Simulation summary

[PBE] Zr2GeSiO8 (Cmm2): hole mass (harmonic mean over directions) = 2.166 m_e
[PBEsol] α-AlLiO₂ (R3̄m), biaxial ε_∥ = +0.5%, (0001) plane: computed band gap = 6.23 eV
[PBE] Ba2HfPbO6 (P4/mmm), +3% biaxial strain in the (001) plane, other dimensions held (remark: without LO-TO splitting): highest zone-center phonon frequency = 615 cm⁻¹
[PBEsol] Sc₂O₃ (R3̄c), in the unit cell of Ga₂O₃: mean distance to the nearest neighbour = 1.938 Å, mean distance from the Sc site to its 6 nearest neighbours = 2.006 Å
[PBEsol] ordered AcZn₀.₅Hg₀.₅ (Fm3̄m) (remark: doubtful): mean Fermi velocity = 4.148 10⁵ m/s
[RPBE] Pd₃CoGe₂ (Amm2) (remark: doubtful: it includes the strain energy of another functional's geometry): formation energy = -0.06 eV per atom
[PBEsol] Mn₂Sr₂O₅ (Pbam), biaxially strained by +1.5% in the (010) plane, cell otherwise fixed (remark: not the ground state): computed band gap = 0.00 eV
[PBEsol] TlSbGe2N4 (I-4): density of states within about 0.2 eV of the Fermi level = 0.471 states/eV per atom
[PBEsol] cubic BiNa₃: bulk modulus = 20 GPa
[LDA] Nb₂CO (R3̄m), +2% [11̄00] uniaxial strain: density of states within about 0.2 eV of the Fermi level = 0.307 states/eV per atom, mean Fermi velocity = 7.040 10⁵ m/s
[PBE] HgPbO3 (R32), on the lattice of HgGeO3 (remark: doubtful): density of states within about 0.2 eV of the Fermi level = 0.101 states/eV per atom
[PBE] Ga₂SiO₅ (Pnma), biaxial ε_∥ = -1%, (010) plane: energy relative to the unstrained cell = 2.040 meV/atom, mean in-plane stress, positive in tension = -2.235 GPa